{"formula": "hydrogen-terminated silicon (110) with one hydrogen atom on each outermost silicon atom", "case": "Cl atom (bonded to Si of the surface) of reacted ClF3 (split into Cl (on Si) and 3 × F (on Si)), θ = 0.80 nm⁻²", "xc": "HSE06 ΔSCF on r2SCAN+rVV10 geometries", "remark": "not checked against measurements; other products may be lower", "Cl 2p3/2 core-level shift with respect to Cl bound to 3 F atoms in gaseous ClF₃ [eV]": -9.45}
{"formula": "bare amorphous HfO2", "case": "Cl atom (in Cl3Hf; bonded to Hf; Cl-Hf 2.35 Å) of reacted HfCl4 (split into Cl3Hf (on Hf and O) and Cl (on Hf)), coverage 0.84 per nm²", "xc": "HSE06 ΔSCF on r2SCAN+rVV10 geometries", "remark": "not checked against measurements; one small patch, and a learned potential made the glass; other products may be lower", "chemical shift ΔE_b of the chlorine 2p3/2 binding energy relative to chlorine bonded to hafnium in HfCl₄ vapour [eV]": -2.37}
{"formula": "bare TiN(100)", "case": "Cl atom (bonded to W) of intact adsorbed WOCl4, coverage 0.86 per nm²", "xc": "PBEsol ΔSCF on r2SCAN+rVV10 geometries", "remark": "not checked against measurements; a charge-transfer final state, so the main line may lie higher", "Cl 2p3/2 binding energy shift relative to Cl bonded to W in gas-phase WOCl₄ (work function of the adsorbate-free surface added) [eV]": -5.11}
{"formula": "bare (101) surface of anatase TiO₂", "case": "Cl atom (bonded to Si, and to Ti of the surface; one of 2 alike) of intact adsorbed SiH2Cl2, θ = 0.86 nm⁻²", "xc": "r2SCAN ΔSCF on r2SCAN+rVV10 geometries", "remark": "not checked against measurements; at best metastable, as a reacted form is lower", "chemical shift ΔE_b of the chlorine 2p3/2 binding energy relative to chlorine bonded to silicon in SiH₂Cl₂ vapour [eV]": -0.43, "initial-state contribution to the Cl 2p3/2 core-level shift relative to Cl bonded to Si in gas-phase SiH₂Cl₂ [eV]": 0.96, "final-state term of ΔBE(Cl 2p3/2) vs. gas-phase SiH₂Cl₂ (reference Cl bonded to Si) [eV]": -1.39}